First-principles data

formula & system & theory & remark & result \\
\hline
MoH* dissociation into Mo* and H* on the Si-terminated (10$\bar{1}$1) surface of hexagonal MoSi$_{2}$ & - & optB88-vdW//rev-vdW-DF2 & the same calculation in rev-vdW-DF2 missed its lab check; the barrier may be too low, as DFT didn't follow the whole path & activation energy (E$_{a}$) relative to the adsorbed reactant state 0.47 eV \\
reaction chain-C6* → CCCCC* + C* on Al/Sc-terminated Al3Sc(111) & chain-C6: a chain of bare carbon atoms & RPBE//rev-vdW-DF2 & the surface itself rearranges & activation energy (E$_{a}$) relative to the adsorbed reactant state 1.71 eV \\
methylated amorphous SiO$_{2}$ with 2.8 Si-CH$_{3}$/nm² and 1.4 OH/nm² (model of SiOCH) & full inhibitor layer of hexafluoroacetylacetone (enol) (bound by Hhfac + OH* → C5HO2F6* + H2O), lateral cell area 1.45 nm², 0.7 molecules per square nanometre & r²SCAN+rVV10 & another form might fill its gaps; one patch of a glass that a learned potential made; the slab may have a lower form; this layer may not form & energy of the highest occupied electronic state of the slab with respect to the vacuum level -7.12 eV; slab CBM position on the absolute (vacuum) energy scale -3.78 eV \\
beta-ZrF$_{4}$ ($\bar{1}$11) & reaction Zr* + 4 F* + Sn(acac)2(g) → Zr vacancy + ZrF3(acac)(g) + SnF(acac)(g) at a top Zr atom (originally bonded to 6 F), A = 1.80 nm² per surface cell & ωB97M-V//r²SCAN+rVV10 & r2SCAN+rVV10 missed its lab check on which materials etch & ΔE$_{overall}$ per atom removed 2.29 eV \\